Relaxed structures from a DFT study of Se on Ge's site at the 30° Shockley partial in Ge (Fd-3m)

They can include metastable forms and reference structures, such as a clean host or a free molecule. Learned potentials proposed many of the starting structures, and made any amorphous part.

The defect in the dipole's cell (Ge575Se, charge +1), relaxed in r2SCAN:
576
Lattice="21.4749 -19.7064 0.976 20.3655 19.7064 -0.8394 0 0 16.0607" pbc="T T T"
Ge 12.512 9.427 -0.34
Ge 28.777 10.237 -0.271
Ge 17.22 6.148 -0.165
Ge 26.495 6.96 -0.185
Ge 19.522 9.418 -0.154
Ge 26.472 9.41 -0.198
Ge 14.851 10.239 -0.221
Ge 14.877 12.71 -0.198
Ge 17.275 3.688 -0.094
Ge 24.244 3.684 -0.075
Ge 24.188 6.139 -0.133
Ge 19.542 6.959 -0.136
Ge 21.842 10.234 -0.149
Ge 21.852 12.693 -0.121
Ge 17.217 13.519 -0.131
Ge 24.167 13.513 -0.148
Ge 24.207 15.971 -0.081
Ge 21.941 2.86 -0.05
Ge 17.278 15.981 -0.049
Ge 19.619 16.809 -0.029
Ge 19.75 -0.416 0.091
Ge 15.196 0.405 0.075
Ge 22.052 0.404 0.073
Ge 12.933 -0.431 0.154
Ge 12.969 -2.903 0.286
Ge 26.895 -2.86 0.269
Ge 29.331 -6.944 0.423
Ge 31.658 -3.598 0.448
Ge 10.748 -6.307 0.459
Ge 31.669 -6.096 0.524
Ge 10.74 -3.899 0.457
Ge 8.413 -7.034 0.587
Ge 6.142 -2.892 0.697
Ge 34.034 -2.866 0.849
Ge 6.211 -0.407 0.868
Ge 3.956 0.431 0.966
Ge 41.28 -0.424 1.113
Ge 34.433 -0.419 1.226
Ge 38.986 0.417 1.183
Ge 4.236 2.889 1.2
Ge 6.604 3.69 1.277
Ge 6.65 6.158 1.367
Ge 34.6 3.748 1.476
Ge 34.578 6.198 1.533
Ge 8.998 6.943 1.578
Ge 11.345 10.274 1.639
Ge 32.262 3.06 1.672
Ge 13.709 6.139 1.744
Ge 29.973 6.973 1.702
Ge 29.952 9.423 1.708
Ge 9.601 -0.654 1.79
Ge 11.434 2.812 1.751
Ge 13.753 3.673 1.831
Ge 27.668 6.151 1.812
Ge 16.037 6.962 1.825
Ge 16.026 9.427 1.802
Ge 18.356 10.237 1.849
Ge 25.312 10.225 1.818
Ge 25.313 12.676 1.84
Ge 18.455 2.863 1.938
Ge 25.419 2.864 1.933
Ge 20.768 3.68 1.944
Ge 27.713 3.698 1.87
Ge 20.709 6.138 1.881
Ge 23.023 6.955 1.872
Ge 23 9.41 1.855
Ge 18.374 12.699 1.879
Ge 20.7 13.517 1.894
Ge 23.077 16.806 1.948
Ge 30.092 -0.391 2.006
Ge 25.572 0.409 2.044
Ge 20.755 15.976 1.97
Ge 16.285 -0.421 2.134
Ge 23.264 -0.417 2.072
Ge 11.748 0.384 2.133
Ge 18.585 0.407 2.092
Ge 18.761 -16.816 2.194
Ge 21.086 -15.986 2.169
Ge 21.14 -13.525 2.249
Ge 21.068 -3.691 2.211
Ge 16.42 -2.878 2.226
Ge 23.382 -2.872 2.218
Se 32.347 0.63 2.151
Ge 16.526 -12.7 2.304
Ge 23.467 -12.705 2.263
Ge 16.522 -10.246 2.332
Ge 23.486 -10.24 2.297
Ge 18.835 -9.425 2.293
Ge 25.817 -9.424 2.344
Ge 18.812 -6.968 2.28
Ge 25.809 -6.955 2.324
Ge 14.173 -6.17 2.347
Ge 21.126 -6.149 2.27
Ge 14.128 -3.714 2.291
Ge 28.1 -3.655 2.322
Ge 28.143 -6.13 2.405
Ge 9.582 -3.011 2.429
Ge 30.451 -2.823 2.414
Ge 30.492 -10.276 2.51
Ge 11.897 -9.468 2.458
Ge 11.882 -7.028 2.479
Ge 32.838 -6.944 2.576
Ge 7.255 -6.218 2.607
Ge 7.277 -3.779 2.649
Ge 35.186 -6.157 2.773
Ge 7.581 0.377 2.796
Ge 35.227 -3.686 2.872
Ge 37.596 -2.891 2.94
Ge 2.845 -0.427 2.964
Ge 0.565 0.418 3.022
Ge 37.825 -0.427 3.177
Ge 35.544 0.435 3.301
Ge 7.802 2.825 3.267
Ge 35.679 2.908 3.474
Ge 10.175 6.084 3.622
Ge 33.433 6.989 3.573
Ge 10.172 3.587 3.683
Ge 31.122 6.192 3.707
Ge 12.509 6.942 3.724
Ge 12.513 9.428 3.677
Ge 28.787 10.236 3.729
Ge 31.136 3.747 3.761
Ge 26.504 6.963 3.827
Ge 26.477 9.415 3.814
Ge 14.848 10.247 3.795
Ge 14.869 12.722 3.822
Ge 14.947 2.855 3.882
Ge 28.86 2.888 3.882
Ge 17.27 3.68 3.923
Ge 24.252 3.683 3.937
Ge 17.215 6.141 3.85
Ge 24.196 6.139 3.877
Ge 19.538 6.956 3.879
Ge 19.522 9.416 3.86
Ge 21.843 10.234 3.864
Ge 21.859 12.694 3.891
Ge 17.212 13.519 3.886
Ge 24.177 13.514 3.863
Ge 24.228 15.974 3.928
Ge 21.948 2.861 3.96
Ge 17.267 15.979 3.971
Ge 19.606 16.807 3.988
Ge 19.791 -0.415 4.088
Ge 26.713 -0.412 4.086
Ge 15.074 0.401 4.121
Ge 22.089 0.405 4.067
Ge 29.005 0.439 4.054
Ge 22.225 -16.816 4.168
Ge 17.628 -15.983 4.227
Ge 24.563 -15.985 4.19
Ge 17.593 -3.699 4.233
Ge 24.565 -3.691 4.247
Ge 19.896 -2.873 4.206
Ge 12.767 -0.456 4.23
Ge 17.667 -13.525 4.3
Ge 24.623 -13.524 4.274
Ge 19.984 -12.704 4.265
Ge 26.961 -12.712 4.339
Ge 19.994 -10.244 4.298
Ge 22.315 -9.426 4.301
Ge 15.344 -6.981 4.342
Ge 22.296 -6.966 4.286
Ge 17.649 -6.155 4.289
Ge 24.619 -6.151 4.316
Ge 12.971 -2.904 4.307
Ge 26.884 -2.863 4.295
Ge 13.065 -10.28 4.432
Ge 26.987 -10.242 4.367
Ge 15.365 -9.435 4.352
Ge 29.332 -6.943 4.445
Ge 29.325 -9.428 4.488
Ge 10.7 -6.176 4.482
Ge 31.666 -6.085 4.544
Ge 10.683 -3.713 4.487
Ge 31.692 -3.59 4.511
Ge 8.406 -7.023 4.595
Ge 6.187 -2.925 4.701
Ge 6.405 -0.458 4.816
Ge 34.066 -2.814 4.87
Ge 4.104 0.409 4.932
Ge 41.242 -0.427 5.14
Ge 34.244 -0.36 5.238
Ge 38.959 0.414 5.218
Ge 4.258 2.878 5.202
Ge 6.618 3.682 5.272
Ge 6.659 6.153 5.371
Ge 34.546 3.759 5.513
Ge 34.583 6.196 5.563
Ge 9.003 6.943 5.588
Ge 32.285 2.872 5.728
Ge 29.958 6.999 5.729
Ge 29.945 9.44 5.722
Ge 11.346 10.278 5.654
Ge 11.403 2.794 5.781
Ge 13.699 6.127 5.763
Ge 27.662 6.152 5.831
Ge 16.031 6.953 5.84
Ge 16.024 9.421 5.813
Ge 25.311 10.222 5.831
Ge 18.461 2.864 5.949
Ge 13.736 3.654 5.85
Ge 27.704 3.698 5.896
Ge 20.713 6.138 5.893
Ge 23.026 6.953 5.882
Ge 23 9.408 5.868
Ge 18.355 10.232 5.862
Ge 18.378 12.695 5.889
Ge 25.308 12.673 5.86
Ge 20.705 13.516 5.905
Ge 25.411 2.866 5.955
Ge 20.772 3.68 5.955
Ge 20.763 15.976 5.976
Ge 23.088 16.809 5.953
Ge 16.323 -0.422 6.099
Ge 23.233 -0.419 6.099
Ge 30.23 -0.348 6.065
Ge 18.613 0.408 6.074
Ge 25.528 0.409 6.078
Ge 18.757 -16.82 6.215
Ge 21.08 -15.986 6.188
Ge 21.066 -3.691 6.227
Ge 16.426 -2.879 6.231
Ge 23.378 -2.874 6.234
Ge 21.135 -13.527 6.266
Ge 16.524 -12.694 6.324
Ge 23.46 -12.704 6.281
Ge 23.48 -10.243 6.313
Ge 18.836 -9.423 6.311
Ge 18.811 -6.967 6.3
Ge 25.8 -6.965 6.34
Ge 21.124 -6.15 6.287
Ge 14.134 -3.717 6.31
Ge 28.094 -3.673 6.339
Ge 11.577 0.358 6.254
Ge 16.525 -10.242 6.351
Ge 11.897 -9.471 6.443
Ge 25.81 -9.429 6.362
Ge 11.886 -7.033 6.439
Ge 14.178 -6.172 6.353
Ge 28.128 -6.14 6.421
Ge 30.406 -2.793 6.422
Ge 30.494 -10.276 6.524
Ge 32.838 -6.941 6.591
Ge 7.248 -6.225 6.627
Ge 9.55 -3 6.577
Ge 32.418 0.584 6.584
Ge 7.255 -3.787 6.698
Ge 35.182 -6.14 6.797
Ge 35.223 -3.665 6.886
Ge 2.901 -0.423 6.922
Ge 7.397 0.415 6.918
Ge 37.597 -2.885 6.963
Ge 0.613 0.416 6.994
Ge 37.818 -0.425 7.221
Ge 9.532 -0.648 7.251
Ge 35.524 0.404 7.273
Ge 7.767 2.848 7.301
Ge 35.671 2.877 7.469
Ge 10.167 6.088 7.641
Ge 33.421 7.016 7.587
Ge 10.155 3.593 7.705
Ge 31.128 3.785 7.704
Ge 31.108 6.218 7.731
Ge 12.505 6.942 7.739
Ge 12.513 9.426 7.689
Ge 28.774 10.243 7.741
Ge 26.494 6.961 7.843
Ge 26.471 9.411 7.829
Ge 14.852 10.241 7.807
Ge 14.878 12.712 7.826
Ge 14.962 2.854 7.894
Ge 28.867 2.887 7.901
Ge 17.277 3.687 7.935
Ge 17.221 6.147 7.864
Ge 24.187 6.139 7.893
Ge 19.544 6.958 7.893
Ge 19.524 9.418 7.875
Ge 21.844 10.233 7.879
Ge 21.853 12.693 7.907
Ge 17.22 13.515 7.898
Ge 24.168 13.513 7.88
Ge 24.207 15.971 7.947
Ge 28.956 0.423 8.001
Ge 21.939 2.86 7.978
Ge 24.242 3.683 7.954
Ge 17.285 15.975 7.976
Ge 19.625 16.807 8
Ge 19.75 -0.416 8.114
Ge 26.682 -0.413 8.107
Ge 15.199 0.405 8.103
Ge 22.051 0.404 8.091
Ge 22.237 -16.818 8.174
Ge 17.615 -15.99 8.244
Ge 24.574 -15.99 8.193
Ge 17.586 -3.692 8.25
Ge 19.89 -2.872 8.223
Ge 12.934 -0.43 8.182
Ge 17.666 -13.531 8.313
Ge 24.628 -13.528 8.282
Ge 19.982 -12.707 8.282
Ge 26.967 -12.722 8.349
Ge 19.995 -10.247 8.314
Ge 22.314 -9.428 8.317
Ge 22.295 -6.969 8.302
Ge 24.616 -6.154 8.331
Ge 17.641 -6.15 8.306
Ge 24.559 -3.695 8.264
Ge 12.97 -2.902 8.315
Ge 26.875 -2.866 8.304
Ge 26.988 -10.25 8.379
Ge 15.361 -9.428 8.368
Ge 15.335 -6.977 8.36
Ge 13.051 -10.246 8.451
Ge 29.324 -9.433 8.503
Ge 29.327 -6.949 8.457
Ge 10.748 -6.305 8.486
Ge 10.741 -3.898 8.485
Ge 31.66 -3.591 8.495
Ge 8.411 -7.029 8.606
Ge 31.66 -6.086 8.556
Ge 6.143 -2.895 8.725
Ge 34.026 -2.809 8.882
Ge 6.208 -0.409 8.897
Ge 3.952 0.429 8.996
Ge 41.319 -0.429 9.139
Ge 39.042 0.413 9.199
Ge 4.236 2.888 9.229
Ge 34.257 -0.349 9.277
Ge 6.604 3.689 9.307
Ge 6.65 6.157 9.397
Ge 34.563 3.751 9.508
Ge 34.584 6.193 9.562
Ge 8.998 6.942 9.608
Ge 32.245 3.012 9.723
Ge 29.938 7.044 9.729
Ge 29.934 9.473 9.739
Ge 11.346 10.273 9.668
Ge 9.6 -0.654 9.819
Ge 11.434 2.811 9.781
Ge 13.71 6.138 9.774
Ge 27.657 6.16 9.846
Ge 16.027 9.426 9.829
Ge 25.312 10.227 9.846
Ge 13.754 3.672 9.86
Ge 27.699 3.706 9.9
Ge 20.71 6.138 9.911
Ge 16.039 6.96 9.855
Ge 23.024 6.955 9.901
Ge 23.001 9.41 9.885
Ge 18.358 10.235 9.879
Ge 18.377 12.697 9.908
Ge 25.313 12.678 9.869
Ge 20.703 13.515 9.925
Ge 30.077 -0.389 10.047
Ge 18.455 2.863 9.968
Ge 25.406 2.87 9.969
Ge 20.768 3.68 9.974
Ge 20.759 15.975 10
Ge 23.081 16.805 9.98
Ge 23.221 -0.418 10.111
Ge 18.59 0.408 10.122
Ge 25.505 0.413 10.086
Ge 18.775 -16.82 10.218
Ge 21.093 -15.986 10.198
Ge 21.064 -3.692 10.242
Ge 23.374 -2.874 10.248
Ge 16.289 -0.419 10.163
Ge 11.748 0.384 10.162
Ge 21.143 -13.527 10.278
Ge 16.524 -12.692 10.333
Ge 23.468 -12.709 10.293
Ge 23.482 -10.246 10.327
Ge 18.836 -9.423 10.323
Ge 18.812 -6.967 10.311
Ge 21.124 -6.149 10.301
Ge 14.129 -3.71 10.321
Ge 16.422 -2.876 10.256
Ge 32.237 0.648 10.336
Ge 16.525 -10.241 10.362
Ge 25.811 -9.432 10.374
Ge 25.798 -6.968 10.354
Ge 14.174 -6.165 10.377
Ge 28.125 -6.146 10.434
Ge 28.08 -3.68 10.351
Ge 30.399 -2.815 10.428
Ge 30.493 -10.278 10.539
Ge 11.894 -9.457 10.488
Ge 11.882 -7.019 10.509
Ge 9.582 -3.011 10.459
Ge 32.842 -6.947 10.595
Ge 7.256 -6.221 10.635
Ge 7.278 -3.781 10.678
Ge 35.189 -6.154 10.796
Ge 7.577 0.375 10.827
Ge 35.235 -3.684 10.867
Ge 37.609 -2.893 10.961
Ge 2.851 -0.428 11.001
Ge 0.573 0.417 11.06
Ge 37.897 -0.436 11.183
Ge 35.633 0.392 11.233
Ge 7.801 2.824 11.298
Ge 35.702 2.873 11.462
Ge 33.43 7.009 11.588
Ge 10.172 3.585 11.714
Ge 31.102 3.884 11.71
Ge 10.176 6.082 11.652
Ge 31.092 6.291 11.725
Ge 12.514 9.425 11.705
Ge 12.51 6.94 11.753
Ge 26.473 9.423 11.847
Ge 14.85 10.245 11.824
Ge 28.78 10.251 11.773
Ge 14.873 12.718 11.843
Ge 14.948 2.855 11.913
Ge 28.87 2.894 11.898
Ge 17.215 6.142 11.881
Ge 24.191 6.143 11.911
Ge 19.539 6.956 11.911
Ge 26.496 6.972 11.858
Ge 19.523 9.416 11.891
Ge 21.844 10.234 11.896
Ge 21.86 12.694 11.923
Ge 17.214 13.518 11.917
Ge 24.179 13.513 11.895
Ge 28.91 0.423 12.036
Ge 21.942 2.864 11.996
Ge 17.27 3.68 11.954
Ge 24.243 3.687 11.97
Ge 17.272 15.979 11.994
Ge 24.229 15.973 11.96
Ge 19.61 16.807 12.019
Ge 19.782 -0.414 12.129
Ge 26.643 -0.412 12.119
Ge 22.076 0.408 12.113
Ge 22.23 -16.817 12.198
Ge 17.635 -15.983 12.245
Ge 24.566 -15.986 12.221
Ge 19.895 -2.871 12.239
Ge 15.076 0.402 12.152
Ge 17.673 -13.526 12.32
Ge 24.624 -13.524 12.305
Ge 19.988 -12.703 12.293
Ge 19.995 -10.244 12.327
Ge 22.315 -9.427 12.331
Ge 22.293 -6.967 12.317
Ge 17.651 -6.151 12.32
Ge 24.615 -6.154 12.345
Ge 17.593 -3.696 12.265
Ge 24.557 -3.695 12.279
Ge 12.972 -2.903 12.338
Ge 26.871 -2.862 12.317
Ge 12.768 -0.455 12.26
Ge 26.963 -12.713 12.37
Ge 26.988 -10.243 12.396
Ge 15.368 -9.424 12.379
Ge 15.345 -6.973 12.372
Ge 13.068 -10.266 12.459
Ge 29.326 -9.43 12.517
Ge 29.334 -6.946 12.467
Ge 10.7 -6.172 12.514
Ge 10.683 -3.71 12.518
Ge 31.686 -3.598 12.495
Ge 8.403 -7.012 12.634
Ge 31.672 -6.092 12.563
Ge 6.189 -2.929 12.734
Ge 34.078 -2.854 12.878
Ge 6.406 -0.461 12.851
Ge 32.307 0.638 12.911
Ge 4.104 0.407 12.97
Ge 34.452 -0.419 13.211
Ge 41.248 -0.428 13.184
Ge 38.967 0.415 13.243
Ge 4.259 2.877 13.235
Ge 6.619 3.681 13.304
Ge 6.659 6.152 13.402
Ge 34.59 3.78 13.485
Ge 32.3 2.982 13.606
Ge 34.594 6.215 13.57
Ge 9.003 6.942 13.619
Ge 11.346 10.273 13.683
Ge 11.403 2.793 13.811
Ge 13.699 6.127 13.794
Ge 29.95 7.017 13.769
Ge 16.024 9.421 13.844
Ge 29.942 9.454 13.769
Ge 13.736 3.654 13.881
Ge 27.699 3.708 13.896
Ge 20.711 6.139 13.926
Ge 27.657 6.161 13.86
Ge 16.031 6.953 13.871
Ge 23.023 6.955 13.917
Ge 22.999 9.41 13.902
Ge 18.355 10.233 13.894
Ge 25.31 10.224 13.866
Ge 18.377 12.696 13.922
Ge 25.307 12.674 13.894
Ge 20.704 13.516 13.937
Ge 30.281 -0.363 13.953
Ge 18.458 2.865 13.983
Ge 25.409 2.87 13.985
Ge 20.769 3.682 13.99
Ge 20.762 15.977 14.009
Ge 23.087 16.808 13.986
Ge 16.32 -0.421 14.133
Ge 23.229 -0.417 14.148
Ge 18.608 0.409 14.112
Ge 25.521 0.414 14.123
Ge 18.763 -16.818 14.234
Ge 21.086 -15.984 14.218
Ge 21.138 -13.524 14.295
Ge 16.535 -12.684 14.341
Ge 23.463 -12.701 14.311
Ge 23.484 -10.239 14.343
Ge 18.84 -9.419 14.34
Ge 18.813 -6.964 14.331
Ge 21.126 -6.147 14.319
Ge 14.133 -3.716 14.342
Ge 21.065 -3.69 14.26
Ge 16.425 -2.878 14.263
Ge 23.377 -2.872 14.266
Ge 11.577 0.358 14.285
Ge 16.529 -10.234 14.376
Ge 25.815 -9.424 14.391
Ge 25.807 -6.958 14.368
Ge 14.178 -6.17 14.384
Ge 28.14 -6.133 14.444
Ge 28.1 -3.661 14.358
Ge 30.432 -2.799 14.417
Ge 11.897 -9.467 14.472
Ge 11.886 -7.03 14.471
Ge 30.495 -10.278 14.553
Ge 32.839 -6.946 14.613
Ge 9.551 -3 14.61
Ge 7.247 -6.224 14.668
Ge 7.256 -3.788 14.734
Ge 35.185 -6.16 14.824
Ge 35.233 -3.689 14.901
Ge 7.4 0.415 14.949
Ge 37.595 -2.892 14.988
Ge 2.897 -0.423 14.962
Ge 0.606 0.417 15.037
Ge 37.791 -0.425 15.238
Ge 9.534 -0.648 15.284
Ge 35.504 0.457 15.262
Ge 7.768 2.848 15.332
Ge 35.677 2.916 15.467
Ge 33.435 7.009 15.603
Ge 10.155 3.594 15.736
Ge 31.144 3.707 15.669
Ge 10.167 6.088 15.672
Ge 31.138 6.171 15.732
Ge 12.504 6.942 15.771
Ge 14.961 2.854 15.926
Ge 28.86 2.903 15.904
Ge 29.079 0.458 15.961
Ge 26.769 -0.408 16.108
Ge 22.235 -16.817 16.208
Ge 24.574 -15.989 16.226
Ge 17.632 -15.982 16.265
Ge 17.667 -13.523 16.337
Ge 24.628 -13.526 16.313
Ge 19.985 -12.703 16.311
Ge 19.997 -10.243 16.343
Ge 22.318 -9.423 16.348
Ge 22.301 -6.963 16.332
Ge 17.64 -6.151 16.337
Ge 17.585 -3.694 16.281
Ge 24.57 -3.685 16.293
Ge 19.889 -2.872 16.255
Ge 26.968 -12.72 16.38
Ge 26.99 -10.246 16.409
Ge 15.362 -9.432 16.396
Ge 15.334 -6.98 16.39
Ge 24.625 -6.146 16.36
Ge 13.051 -10.249 16.478
Ge 29.327 -9.43 16.532
